Calculations on alpha-PbAlO(BO3) with r2SCAN+rVV10 yield an elastic modulus C33 of 162 GPa, an elastic modulus C44 of 98.0 GPa and an elastic modulus C66 of 63.4 GPa.

With vdW-DF2, we obtain for SrIn2As2 in P63/mmc an elastic modulus C33 of 65.3 GPa, an elastic modulus C44 of 21.7 GPa and an elastic modulus C66 of 25.4 GPa.

With HSE06, we obtain for γ-tritin tetranitride an elastic modulus C33 of 297 GPa, an elastic modulus C44 of 146 GPa and an elastic modulus C66 of 146 GPa.

Calculations on elemental tantalum (Ta) in Im-3m with rev-vdW-DF2 yield an elastic modulus C33 of 276 GPa, an elastic modulus C44 of 72.4 GPa and an elastic modulus C66 of 72.4 GPa. As measured, it has a C44 of 82.6 GPa (cubic, single crystal, 298 K).